HSE06 on r2SCAN+rVV10 geometries gives polar orthorhombic (Pca21) Hf0.5Zr0.5O2 with La on 3.12% of the cation sites, Ga on 3.12% of the cation sites and compensating vacancies on 1.56% of the O sites (stress-free, one quasi-random Hf15Zr15LaGaO63 cell, uniform polarization reversal through the tetragonal structure) (remark: the tetragonal structure is distorted) a computed bandgap (at the transition state) of 5.36 eV. PBEsol on r2SCAN+rVV10 geometries predicts that TiO2 in the rutile structure with Sc on 2 of the Ti sites and 1 O site left vacant in 8 formula units (lowest arrangement found, (110) film clamped to the lattice of IrO2, space group Imm2, the ideal rutile cell's axes a ≤ b) (remark: not checked against measurements; for one orientation of the dopants) has a ⟨Z*aa⟩ of O of -2.69 e, a site-averaged b-axis Born effective charge of oxygen of -2.69 e and a Born effective charge along c averaged over all O ions of -3.05 e. DFT (PBEsol) predicts that a single Ru atom adsorbed on a pseudomorphic Pd bilayer on Mo(110) (remark: not checked against measurements; the adatom is metastable, as it's lower once it enters or rearranges the surface; the adatom is partly embedded, or the surface buckles under it; probably depends on the cell's size; the added element's arrangement is assumed) has an activation energy for adatom hopping along the easiest direction of 0.820 eV and an activation energy for adatom exchange with a surface atom of 0.491 eV. DFT (r2SCAN) gives an O atom (bonded to 4 In; 2.72 Å from the defect) at interstitial H (charge -1; as a hydroxyl; nearest metals Zn at 2.4 Å, In at 2.6 Å, In at 2.8 Å, In at 2.9 Å and In at 3.1 Å) in amorphous In-Ga-Zn oxide (In:Ga:Zn = 5:1:6) (remark: such values missed their lab check; a learned potential made the glass; metals trap two of the electrons, and in HSE06 such forms are almost never as stable as charge +1; includes a lasting rearrangement of the glass) a ¹⁷O C_Q of 2.70 MHz and a ηQ of 0.84.